CaY$_2$Cu$_3$(001) (P4/mmm, no. 123) (terminated by half a layer of Ca, with Cu beneath) was studied in DFT-r2SCAN, where its WF equals 2.36 eV.
YPtSn(0001) (P-62m, no. 189) (Y$_3$Pt-terminated, with Pt$_2$Sn$_3$ beneath) was studied in DFT-r2SCAN, where its WF equals 3.15 eV.
CuSi$_2$P$_3$(110) (Cc, no. 9) (P-terminated, with Si and P beneath) was studied in DFT-r2SCAN, where its WF equals 5.47 eV.
Within DFT-r2SCAN, Pt$_5$SnP(001) (P4/mmm, no. 123) (terminated by half a layer of P, with 2 Pt beneath) is found to have a WF of 5.67 eV.
The (001) surface of Sc3ZrCu4 (P4/mmm) (ending in Sc over Cu, Sc, Cu and Zr) was studied in DFT-r2SCAN, where its WF equals 3.43 eV.
Within r²SCAN+rVV10, the (011) surface of Y3SbTe2 (Immm) (ending in half a plane of Te over Y and Te) is found to have a WF of 3.52 eV.
The (10-11) surface of YNb3S6 (P63/mcm) (ending in S over S, Nb and S) was studied in DFT-r2SCAN, where its WF equals 4.59 eV.
Rh$_2$MnGa(111) (Fm-3m, no. 225) (Rh-terminated, with Ga beneath) was studied in DFT-r2SCAN, where its WF equals 4.37 eV.
CuAg$_5$(001) (P4/mmm, no. 123) (Ag-terminated, with Cu beneath) was studied in DFT-r2SCAN, where its WF equals 4.28 eV.
Within DFT-r2SCAN, the (100) surface of SmCu2Sn2 (P4/nmm) (ending in SmCu2Sn2 over SmCu2Sn2) is found to have a WF of 4.19 eV.
Y$_2$Al(101) (Pnma, no. 62) (Al-terminated, with Y and 2 Y beneath) was studied in DFT-r2SCAN, where its WF equals 3.41 eV.
Within r²SCAN+rVV10, ordered HgTe$_{0.5}$S$_{0.5}$(100) (P-4m2, no. 115) (HgTe-terminated, with HgS beneath) is found to have a WF of 5.02 eV.
The (110) surface of U2Co2Al (P4/mbm) (ending in Co over U2Co2) was studied in DFT-r2SCAN, where its WF equals 4.18 eV.
La$_3$Y$_2$Mg$_3$(013) (Immm, no. 71) (Y-terminated, with La beneath) was studied in DFT-r2SCAN, where its WF equals 2.79 eV.
Within DFT-r2SCAN, the (110) surface of Ta4Rh5Sb5 (I-4) (ending in Sb over Rh) is found to have a WF of 4.48 eV.
PtSbSe(110) (P2$_1$3, no. 198) (Se-terminated, with Pt$_2$SbSe beneath) was studied in DFT-r2SCAN, where its WF equals 5.05 eV.